Calculations on AgAl4Ni3 [Im-3m, cubic] with EAM (force field) yield an enthalpy of mixing ΔH_mix from the Pm-3m end members NiAl and AgAl of 55.30 meV per atom.
With HISS, we obtain for La2MgY [P4mm, tetragonal] a calculated E_gap of 0.00 eV.
Calculations on a Zn_In center (next to 3 P and 1 Sb) in GaIn2P2Sb [Cm, monoclinic] (1 in 12) with DFT-HSE06 yield a calculated width of the largest electronic gap close to E_F of 0.446 eV and a calculated E_LUMO − E_HOMO of 0.000 eV.
With DFT-PBEsol, we obtain for the (001) surface plane of AlAuS2 [C2/c, monoclinic] (8.8 Å film) a calculated E_gap of 1.75 eV.
With PET-OMat-S (machine-learned potential), we obtain for a V_Ca⁰ center (next to 6 Ag and 12 Zn) in Ag5Ca2Zn5 [Pmmm, orthorhombic] (24-atom cell, from the pure elements) an E_form of 2.30 eV.
Calculations on the (010) surface plane of C4HfMoTi2 [C2/m, monoclinic] (7.7 Å film) with r2SCAN+SOC yield a calculated E_gap of 0.00 eV.
Calculations on L12 Rh3Ta [Pm-3m, cubic] with DFT (LDA) yield an electronic DOS in a window of about ±0.4 eV centered on the Fermi energy of 0.636 states/eV per atom.
With r2SCAN+SOC, we obtain for the (10-10) surface of Y3IrPd2Al3 [P-62m] (18.1 Å film) an electronic DOS in a window of about ±0.2 eV centered on the Fermi energy of 0.607 states/eV per atom.
With SCAN+rVV10, we obtain for a P_Mg center in NaCl-type magnesium selenide (1 in 16) a net spin magnetic moment per cell of 1 μ_B and a largest local magnetic moment (spin contribution) of 0.339 μ_B.
Calculations on B3N2As [P3m1] with DFT-HSE06 yield an electronic DOS in a window of about ±0.4 eV centered on the Fermi energy of 0.057 states/eV per atom.
Calculations on a Lu_Sr center in Cu3O5Sr2 [Cmmm, orthorhombic] (1 in 8) with DFT-HSE06 yield an electronic DOS in a window of about ±0.4 eV centered on the Fermi energy of 0.201 states/eV per atom.
With MACE-MPA-0 (machine-learned potential), we obtain for a V_Pd⁰ center (site 3 of 5) in MnPd14W [P4/mmm, tetragonal] (32-atom cell, from the pure elements) an E_form of 1.42 eV.
With TPSS, we obtain for Bi5S12Sb3 [Pm, monoclinic] (remark: doubtful: it includes the strain energy of another functional's geometry) an enthalpy of mixing ΔH_mix from the Pnma end members Sb2S3 and Bi2S3 of 5.390 meV per atom.
With BLYP+D3(BJ), we obtain for Bi2O3 [P31c] (remark: doubtful: it includes the strain energy of another functional's geometry) an enthalpy of formation of -1.26 eV atom⁻¹. In the lab, Bi2O3 (monoclinic, P21/c) shows a formation enthalpy of -574 kJ/mol (298 K).
With DFT-r2SCAN, we obtain for the (110) surface plane of magnesium germanium nitride [I-42d, tetragonal] (5.0 Å film) a surface energy σ of 1.95 J m-2.
With DFT-r2SCAN, we obtain for In4BNP4 [Cm] (remark: doubtful: it includes the strain energy of another functional's geometry) an enthalpy of formation of -0.15 eV atom⁻¹.
With DFT-r2SCAN, we obtain for the (10-10) surface of CoV [P63/mmc] (12.2 Å film) (remark: doubtful) a surface energy σ of 2.81 J m-2.
Calculations on palladium silicide [P31m, trigonal] with MS0 yield an electronic DOS in a window of about ±0.4 eV centered on the Fermi energy of 0.213 states/eV per atom.
With HISS, we obtain for CaNiN [P42/mmc] an electronic DOS in a window of about ±0.4 eV centered on the Fermi energy of 0.357 states/eV per atom.
With PET-OMat-S (machine-learned potential), we obtain for a Co_V⁰ center in Co6GeV [P4/mmm, tetragonal] (32-atom cell, from the pure elements) an E_form of 0.79 eV.
Calculations on the (010) surface plane of FeMnS3 [P21/m, monoclinic] (8.1 Å film) with DFT-r2SCAN (remark: doubtful) yield a work function Φ of 5.42 eV.
With DFT-HSE06, we obtain for the (010) surface of Tl2ZrSe3 [P21/m] (8.0 Å film) an electron affinity χ of 3.24 eV.
With optB88-vdW, we obtain for the (11-20) surface plane of Br6CaCsSb [P312, trigonal] (14.7 Å film) an electron affinity χ of 3.77 eV.
With optB86b-vdW, we obtain for the (110) surface plane of Ag2Al8Cu3 [Cmmm, orthorhombic] (20.5 Å film) an electronic DOS in a window of about ±0.2 eV centered on the Fermi energy of 0.281 states/eV per atom.